DFT results

LaY4Au5 (P4/mmm), (110) surface, 10.0 Å film; r2SCAN (remark: doubtful); density of states within about 0.2 eV of the Fermi level: 0.852 states/eV per atom